[scalar-relativistic r²SCAN] pair of neutral Kr and Cd atoms in vacuum, lowest electronic state found: ε_HOMO(R = 0.7 Å) = -2.06 eV, ε_HOMO(R = 0.8 Å) = -2.68 eV, ε_HOMO(R = 0.9 Å) = -3.00 eV, ε_HOMO(R = 1 Å) = -3.27 eV, ε_HOMO(R = 1.1 Å) = -3.45 eV, ε_HOMO(R = 1.2 Å) = -3.54 eV
[scalar-relativistic r²SCAN] an isolated pair of neutral Ar and Au atoms, lowest electronic state found: ε_HOMO(R = 2.2 Å) = -5.23 eV, ε_HOMO(R = 2.4 Å) = -5.51 eV, ε_HOMO(R = 2.6 Å) = -5.73 eV, ε_HOMO(R = 2.8 Å) = -5.91 eV, ε_HOMO(R = 3 Å) = -6.05 eV
[scalar-relativistic r²SCAN] pair of neutral Be and Ba atoms in vacuum, lowest electronic state found: ε_HOMO(R = 0.4 Å) = -1.26 eV, ε_HOMO(R = 0.45 Å) = -2.89 eV, ε_HOMO(R = 0.5 Å) = -2.80 eV, ε_HOMO(R = 0.6 Å) = -2.91 eV, ε_HOMO(R = 0.7 Å) = -2.59 eV, ε_HOMO(R = 0.8 Å) = -2.74 eV
[scalar-relativistic r²SCAN] pair of neutral Li and Pb atoms in vacuum, lowest electronic state found: ε_HOMO(R = 1.5 Å) = -4.01 eV, ε_HOMO(R = 1.6 Å) = -4.08 eV, ε_HOMO(R = 1.8 Å) = -4.27 eV, ε_HOMO(R = 2 Å) = -4.28 eV, ε_HOMO(R = 2.2 Å) = -4.06 eV
[scalar-relativistic r²SCAN] an isolated pair of neutral S and Cu atoms, lowest electronic state found: ε_HOMO(R = 0.2 Å) = -4.10 eV, ε_HOMO(R = 0.25 Å) = -3.86 eV, ε_HOMO(R = 0.3 Å) = -3.37 eV, ε_HOMO(R = 0.35 Å) = -2.31 eV, ε_HOMO(R = 0.4 Å) = -2.09 eV, ε_HOMO(R = 0.45 Å) = -1.96 eV
[scalar-relativistic r²SCAN] pair of neutral Be and Sc atoms in vacuum, lowest electronic state found: ε_HOMO(R = 1.3 Å) = -4.13 eV, ε_HOMO(R = 1.4 Å) = -3.99 eV, ε_HOMO(R = 1.5 Å) = -3.69 eV, ε_HOMO(R = 1.6 Å) = -3.48 eV, ε_HOMO(R = 1.8 Å) = -3.40 eV, ε_HOMO(R = 2 Å) = -3.63 eV
[scalar-relativistic r²SCAN] pair of neutral H and Ir atoms in vacuum, lowest electronic state found: ε_HOMO(R = 0.7 Å) = -6.50 eV, ε_HOMO(R = 0.8 Å) = -6.47 eV, ε_HOMO(R = 0.9 Å) = -4.70 eV, ε_HOMO(R = 1 Å) = -4.73 eV, ε_HOMO(R = 1.1 Å) = -4.76 eV, ε_HOMO(R = 1.2 Å) = -4.80 eV
[scalar-relativistic r²SCAN] pair of neutral Cl and Cu atoms in vacuum, lowest electronic state found: ε_HOMO(R = 0.5 Å) = -3.05 eV, ε_HOMO(R = 0.6 Å) = -5.69 eV, ε_HOMO(R = 0.7 Å) = -6.03 eV, ε_HOMO(R = 0.8 Å) = -6.44 eV, ε_HOMO(R = 0.9 Å) = -6.83 eV, ε_HOMO(R = 1 Å) = -7.12 eV